Calculated properties

[GGA-PBEsol] hydroxylated m-HfO2(-111) surface (OH coverage: 2.3 nm⁻² terminal, 2.3 nm⁻² bridging), band of the symmetric C-H stretch of CH3 bonded to C (one mode per cell) at the reacting site after the step O-H* + AlEt3 → O-AlEt2* + C2H6, 1.3 nm² supercell (remark: not checked against measurements; the product may have lower forms; rough, from few k-points): infrared intensity (per cell, summed over both in-plane directions) = 62 km/mol
[r²SCAN+rVV10] hydroxylated α-cristobalite SiO2(101) (single silanols, 4.9 OH/nm²), reaction Al-O-H* + GaMe3 → Al-O-GaMe2* + CH4 (next cycle's ligand exchange; following O-H* + AlMe3 → O-AlMe2* + CH4 and then O-AlMe2* + H2O → O-AlMe(OH)* + CH4 and then O-AlMe(OH)* + H2O → O-Al(OH)2* + CH4; the grafted Al is bonded to one O and one OH of the surface), 1.63 nm² surface cell (remark: the reference surface relaxed to a lower form; the starting fragment isn't quite the equation's): highest occupied level of the slab (before the step, relative to vacuum) = -7.58 eV, lowest unoccupied level of the slab (before the step, relative to vacuum) = -1.37 eV, change in the cell's outward dipole (at the transition state, from the surface before the step) = 0.14 e Å